Relaxed structures from a DFT study of CF3 adsorbed on Si(111), with one H on each top Si atom

They can include metastable forms and reference structures, such as a clean host or a free molecule. Learned potentials proposed many of the starting structures, and made any amorphous part.

A slab (CF3H18Si54, net moment 1 μB), relaxed in r2SCAN+rVV10 with the first 27 atoms held:
76
Lattice="11.531 0 0 -5.7655 9.9862 0 0 0 27" pbc="T T F"
H 1.922 1.11 5
H 5.766 1.11 5
H 9.609 1.11 5
H 0 4.438 5
H 3.844 4.438 5
H 7.687 4.438 5
H -1.922 7.767 5
H 1.922 7.767 5
H 5.766 7.767 5
Si 1.922 1.11 6.496
Si 5.766 1.11 6.496
Si 9.609 1.11 6.496
Si 0 4.438 6.496
Si 3.844 4.438 6.496
Si 7.687 4.438 6.496
Si -1.922 7.767 6.496
Si 1.922 7.767 6.496
Si 5.766 7.767 6.496
Si 0 0 7.28
Si 3.844 0 7.28
Si 7.687 0 7.28
Si -1.922 3.329 7.28
Si 1.922 3.329 7.28
Si 5.766 3.329 7.28
Si -3.844 6.657 7.28
Si 0 6.657 7.28
Si 3.844 6.657 7.28
Si 3.845 0.019 9.643
Si 11.522 0.003 9.629
Si 1.918 3.326 9.645
Si 5.762 3.319 9.626
Si 9.607 3.32 9.629
Si 0.018 6.648 9.643
Si -3.827 6.667 9.596
Si 3.833 6.659 9.626
Si 1.915 9.982 9.63
Si 5.776 5.554 10.329
Si -0.003 2.217 10.438
Si 7.683 2.213 10.42
Si -1.926 5.545 10.386
Si -3.847 8.874 10.385
Si -0.005 8.872 10.421
Si 3.837 8.875 10.42
Si 3.84 2.243 10.473
Si 1.943 5.531 10.473
Si 5.812 5.574 12.631
Si -1.969 5.544 12.719
Si -3.869 8.835 12.719
Si -0.007 2.215 12.798
Si 7.672 2.203 12.773
Si -0.02 8.863 12.773
Si 3.823 8.871 12.772
Si 3.83 2.197 12.852
Si 1.901 5.545 12.853
Si 1.896 1.034 13.527
Si 9.598 1.102 13.542
Si 7.647 4.432 13.496
Si -0.075 4.453 13.526
Si -1.952 7.748 13.512
Si 5.74 7.734 13.496
Si 5.766 1.085 13.568
Si 1.904 7.777 13.568
Si 3.506 4.239 13.99
H 4.678 4.904 14.639
H 1.9 0.896 15.009
H 9.588 1.096 15.036
H -0.194 4.525 15.008
H 7.614 4.489 14.989
H -1.97 7.737 15.006
H 5.772 7.678 14.989
H 5.801 1.065 15.061
H 1.905 7.817 15.061
C 2.779 3.824 15.779
F 1.614 3.151 15.9
F 3.7 3.101 16.467
F 2.612 4.986 16.462

A slab (CF3H18Si54, net moment 1 μB), relaxed in r2SCAN+rVV10 with the first 27 atoms held:
76
Lattice="11.531 0 0 -5.7655 9.9862 0 0 0 27" pbc="T T F"
H 1.922 1.11 5
H 5.766 1.11 5
H 9.609 1.11 5
H 0 4.438 5
H 3.844 4.438 5
H 7.687 4.438 5
H -1.922 7.767 5
H 1.922 7.767 5
H 5.766 7.767 5
Si 1.922 1.11 6.496
Si 5.766 1.11 6.496
Si 9.609 1.11 6.496
Si 0 4.438 6.496
Si 3.844 4.438 6.496
Si 7.687 4.438 6.496
Si -1.922 7.767 6.496
Si 1.922 7.767 6.496
Si 5.766 7.767 6.496
Si 0 0 7.28
Si 3.844 0 7.28
Si 7.687 0 7.28
Si -1.922 3.329 7.28
Si 1.922 3.329 7.28
Si 5.766 3.329 7.28
Si -3.844 6.657 7.28
Si 0 6.657 7.28
Si 3.844 6.657 7.28
Si 0.001 0.001 9.629
Si 7.687 0 9.629
Si -1.921 3.328 9.629
Si 1.922 3.33 9.633
Si 5.765 3.328 9.632
Si -3.84 6.659 9.626
Si -0.002 6.658 9.627
Si 3.843 6.656 9.633
Si -1.922 9.983 9.625
Si 0.001 2.219 10.417
Si 3.844 2.214 10.414
Si 7.689 2.219 10.417
Si -1.921 5.547 10.415
Si 1.918 5.55 10.421
Si 5.771 5.55 10.412
Si -3.843 8.876 10.415
Si 0 8.876 10.413
Si 3.845 8.876 10.414
Si 0.001 2.219 12.768
Si 3.845 2.205 12.771
Si 7.689 2.218 12.769
Si -1.92 5.546 12.766
Si 1.914 5.55 12.782
Si 5.776 5.548 12.769
Si -3.839 8.877 12.766
Si -0.003 8.877 12.763
Si 3.844 8.879 12.764
Si 3.848 4.432 13.441
Si 1.919 1.107 13.536
Si 5.771 1.106 13.535
Si 9.612 1.109 13.532
Si -0.004 4.434 13.541
Si 7.693 4.435 13.534
Si -1.92 7.764 13.531
Si 1.92 7.774 13.528
Si 5.768 7.77 13.524
H 1.919 1.103 15.031
H 5.771 1.1 15.03
H 9.612 1.105 15.027
H -0.019 4.43 15.034
H 7.693 4.439 15.029
H -1.918 7.766 15.026
H 1.914 7.798 15.023
H 5.769 7.773 15.022
H 3.881 6.335 15.973
F 2.254 5.343 16.596
C 3.411 5.958 16.885
F 4.211 5.08 17.498
F 3.151 6.96 17.732

A slab (CF3H18Si54, net moment 1 μB), relaxed in r2SCAN+rVV10 with the first 27 atoms held:
76
Lattice="11.531 0 0 -5.7655 9.9862 0 0 0 27" pbc="T T F"
H 1.922 1.11 5
H 5.766 1.11 5
H 9.609 1.11 5
H 0 4.438 5
H 3.844 4.438 5
H 7.687 4.438 5
H -1.922 7.767 5
H 1.922 7.767 5
H 5.766 7.767 5
Si 1.922 1.11 6.496
Si 5.766 1.11 6.496
Si 9.609 1.11 6.496
Si 0 4.438 6.496
Si 3.844 4.438 6.496
Si 7.687 4.438 6.496
Si -1.922 7.767 6.496
Si 1.922 7.767 6.496
Si 5.766 7.767 6.496
Si 0 0 7.28
Si 3.844 0 7.28
Si 7.687 0 7.28
Si -1.922 3.329 7.28
Si 1.922 3.329 7.28
Si 5.766 3.329 7.28
Si -3.844 6.657 7.28
Si 0 6.657 7.28
Si 3.844 6.657 7.28
Si -0.001 0 9.627
Si 3.845 0 9.629
Si 7.688 0 9.629
Si -1.922 3.33 9.63
Si 1.922 3.329 9.629
Si 5.766 3.329 9.629
Si -3.842 6.656 9.63
Si -0.001 6.657 9.631
Si 3.844 6.657 9.629
Si 0.001 2.218 10.412
Si 3.845 2.219 10.416
Si 7.688 2.219 10.415
Si -1.921 5.548 10.425
Si 1.923 5.548 10.417
Si 5.766 5.547 10.416
Si -3.844 8.877 10.41
Si 0.001 8.876 10.416
Si 3.844 8.876 10.415
Si 0.001 2.217 12.761
Si 3.845 2.219 12.767
Si 7.688 2.218 12.767
Si -1.921 5.546 12.782
Si 1.923 5.547 12.769
Si 5.766 5.547 12.767
Si -3.846 8.878 12.759
Si 0.002 8.877 12.768
Si 3.844 8.876 12.765
Si 1.922 1.108 13.526
Si 5.767 1.109 13.53
Si 9.611 1.109 13.527
Si 0.005 4.432 13.53
Si 3.845 4.437 13.53
Si 7.685 4.435 13.533
Si -1.924 7.773 13.524
Si 1.925 7.766 13.531
Si 5.767 7.766 13.527
H 1.92 1.105 15.022
H 5.768 1.108 15.026
H 9.614 1.11 15.023
H 0.02 4.407 15.024
H 3.846 4.437 15.025
H 7.672 4.427 15.028
H -1.942 7.805 15.017
H 1.934 7.772 15.025
H 5.771 7.768 15.023
F -1.928 5.581 16.806
F -0.041 6.673 16.803
C -1.137 6.392 17.485
F -1.773 7.491 17.84

A slab (CF3H18Si54, net moment 1 μB), relaxed in r2SCAN+rVV10 with the first 27 atoms held:
76
Lattice="11.531 0 0 -5.7655 9.9862 0 0 0 27" pbc="T T F"
H 1.922 1.11 5
H 5.766 1.11 5
H 9.609 1.11 5
H 0 4.438 5
H 3.844 4.438 5
H 7.687 4.438 5
H -1.922 7.767 5
H 1.922 7.767 5
H 5.766 7.767 5
Si 1.922 1.11 6.496
Si 5.766 1.11 6.496
Si 9.609 1.11 6.496
Si 0 4.438 6.496
Si 3.844 4.438 6.496
Si 7.687 4.438 6.496
Si -1.922 7.767 6.496
Si 1.922 7.767 6.496
Si 5.766 7.767 6.496
Si 0 0 7.28
Si 3.844 0 7.28
Si 7.687 0 7.28
Si -1.922 3.329 7.28
Si 1.922 3.329 7.28
Si 5.766 3.329 7.28
Si -3.844 6.657 7.28
Si 0 6.657 7.28
Si 3.844 6.657 7.28
Si 0 0 9.629
Si 7.688 0 9.629
Si -1.921 3.328 9.63
Si 1.921 3.33 9.633
Si 5.766 3.329 9.632
Si -3.84 6.658 9.624
Si -0.002 6.658 9.627
Si 3.843 6.656 9.633
Si -1.921 9.982 9.626
Si 0.001 2.219 10.42
Si 3.844 2.214 10.412
Si 7.688 2.218 10.416
Si -1.921 5.547 10.414
Si 1.918 5.55 10.419
Si 5.77 5.55 10.412
Si -3.843 8.875 10.411
Si 0.001 8.876 10.415
Si 3.844 8.876 10.417
Si -0.001 2.221 12.773
Si 3.843 2.213 12.771
Si 7.691 2.22 12.768
Si -1.92 5.547 12.764
Si 1.913 5.551 12.779
Si 5.777 5.553 12.769
Si -3.842 8.873 12.76
Si 0.001 8.873 12.767
Si 3.845 8.876 12.769
Si 3.849 4.443 13.443
Si 1.918 1.102 13.528
Si 5.771 1.106 13.526
Si 9.611 1.107 13.534
Si -0.005 4.437 13.542
Si 7.693 4.437 13.533
Si -1.922 7.765 13.529
Si 1.924 7.77 13.537
Si 5.768 7.77 13.533
H 1.917 1.074 15.023
H 5.772 1.104 15.023
H 9.608 1.107 15.029
H -0.024 4.444 15.034
H 7.693 4.437 15.028
H -1.924 7.768 15.024
H 1.921 7.776 15.032
H 5.774 7.772 15.028
H 3.877 2.5 16.054
F 2.22 3.54 16.494
C 3.336 2.918 16.906
F 4.095 3.808 17.555
F 2.984 1.954 17.764
